{"formula": "Li3CuF6", "sg": "Pna2_1", "xc": "hybrid DFT (HSE06)", "largest spin moment on one atom [μB]": 1.202}